Calculated properties

| Crystal | Symmetry | System | Theory | Remark | E_form [eV] |
|---|---|---|---|---|---|
| zirconium carbosulfide MAX phase | - | V_S⁰ center, 32-atom cell, chemical potentials of the pure elements | r2SCAN | - | 4.5 |
| MnGeCl4 | C2/m | neutral H interstitial, 36-atom cell, from the pure elements | r2SCAN+rVV10 | - | 1.7 |
| Pd₃S₄ | Fd3̄m | Pdᵢ⁰ center, 56-atom supercell, S-rich conditions | rMS-RPBEl | doubtful: it includes the strain energy of another functional's geometry | 1.2 |
| BaPd₃Ga₄ | P4/mmm | Baᵢ⁰ center, 32-atom cell, chemical potentials of the pure elements | HSE06 | doubtful: it includes the strain energy of another functional's geometry | 3.3 |
| Ca3AsP2 | P-62m | neutral Ca vacancy (site 1 of 2), 36-atom cell, from the pure elements | LDA | doubtful: it includes the strain energy of another functional's geometry | 4.3 |
| Hg₅O₄Br₂ | Ibam | V_O⁰ center, 44-atom cell, chemical potentials of the pure elements | BLYP+D3(BJ) | doubtful: it includes the strain energy of another functional's geometry | 1.6 |
| Y₂IrNi | Fm3̄m | V_Ni⁰ center, 32-atom cell, chemical potentials of the pure elements | PET-OMat-S (machine-learned potential) | - | 0.3 |
| TiNb₂Ru₆Al₃ | I4/mmm | Ru_Nb⁰ center, 24-atom cell, chemical potentials of the pure elements | r2SCAN | - | 2.4 |
| GaAl₅Sb₆ | R3 | Sb_Al⁰ center (site 2 of 3), 48-atom cell, chemical potentials of the pure elements | LDA | doubtful: it includes the strain energy of another functional's geometry | 1.5 |
| NaSrCuF₆ | P312 | V_F⁰ center, 27-atom cell, chemical potentials of the pure elements | HSE06 | doubtful: it includes the strain energy of another functional's geometry | 1.7 |
| PbCd₃Se₃Te | Pmm2 | Pb_Cd⁰ center (next to 2 Se and 2 Te), 32-atom cell, chemical potentials of the pure elements | PBEsol | - | 0.9 |
| Cs₂NaTlF₆ | Fm3̄m | Naᵢ⁰ center, 40-atom cell, chemical potentials of the pure elements | PBEsol | doubtful | -0.1 |